Simulation summary

DFT-LDA run on YCu4Ga6 (P-6m2, No. 187), Cd substitutional on Ga (CdGa) (12-fold site), 1/18 substitution (remark: doubtful: it includes the strain energy of another functional's geometry) finished: substitution energy = 0.32 eV
r²SCAN run on YIrSi3 (I4mm, No. 107), Ga substitutional on Si (GaSi) (5-fold site), 1/15 substitution finished: substitution energy = 0.22 eV
DFT-LDA run on CaF2 (calcium difluoride) (Fm-3m, No. 225), Zn substitutional on Ca (ZnCa), 1/8 substitution finished: substitution energy = 5.81 eV
MACE-MPA-0 (machine-learned potential) run on Al6AsSb5 (Cm, No. 8), Te substitutional on Sb (TeSb) (site 4 of 5), 1/30 substitution finished: substitution energy = -0.22 eV
r²SCAN+SOC run on Hf5Ga2Sb (Fmmm, No. 69), As substitutional on Sb (AsSb), 1/4 substitution (remark: doubtful: it includes the strain energy of another functional's geometry) finished: substitution energy = -0.54 eV
HSE run on WAl4 (P1, No. 1), Bi substitutional on W (BiW) (11-fold site), 1/6 substitution (remark: doubtful: it includes the strain energy of another functional's geometry) finished: substitution energy = 3.67 eV
HSE06+D3(BJ) run on rhombohedral diarsenic tritelluride, B substitutional on Te (BTe) (6-fold site), 1/21 substitution (remark: doubtful: it includes the strain energy of another functional's geometry) finished: substitution energy = 2.72 eV
N12 run on AlB2-type magnesium diboride, Y substitutional on Mg (YMg), 1/8 substitution finished: substitution energy = -1.45 eV
r²SCAN run on TiTaAl2 (P4/mmm, No. 123), Ga substitutional on Al (GaAl), 1/16 substitution finished: substitution energy = 0.02 eV
r²SCAN+D3(BJ) run on InAs (indium monoarsenide), Ti substitutional on In (TiIn), 1/16 substitution (remark: doubtful: the run may have ended in a false, metastable or unconverged electronic or spin state) finished: substitution energy = 0.29 eV
HSE run on Nb5Si3 (Fmmm), Mn substituting for Si (site 2 of 3), 1 in 12 finished: substitution energy = 3.11 eV
SOGGA run on L12 VCo3, Ge substitutional on vanadium (Ge_V), 1/8 substitution finished: substitution energy = 0.12 eV
r²SCAN+rVV10 run on CoTe (cobalt monotelluride) (P4/nmm, No. 129), Au substitutional on Co (AuCo), 1/16 substitution finished: substitution energy = 0.55 eV
r²SCAN+D3(BJ) run on rutile GeO2 (P42/mnm), Mg substituting for Ge, 1 in 8 finished: substitution energy = 2.09 eV
r²SCAN run on Rh7Pt (Fm-3m, No. 225), Cu substitutional on Pt (CuPt), 1/4 substitution finished: substitution energy = 0.51 eV
HSE run on BaAg2Sn2 (I4/mmm), La substituting for Ba, 1 in 5 finished: substitution energy = -0.25 eV